Calculated properties

formula, space group, functional, states at the Fermi level [per eV per atom]
La6Mg3Zn, P21/m, r2SCAN meta-GGA, 1.00
Sc₃CuAl₃Sn₂, "P6̄2m, no. 189", r2SCAN meta-GGA, 0.46
GdI, "R3̄m, no. 166", r²SCAN+rVV10, 0.20
Sr2AuIn, P21/m, r2SCAN meta-GGA, 0.67
La₃RhGe, "Pnma, no. 62", r2SCAN meta-GGA, 0.84
La2RuAg, P2/m, r2SCAN meta-GGA, 0.59
ordered PtSb₀.₇₅As₀.₂₅, "P6̄m2, no. 187", r2SCAN meta-GGA, 0.47
Y5Se4S, I4/mmm, r2SCAN meta-GGA, 0.48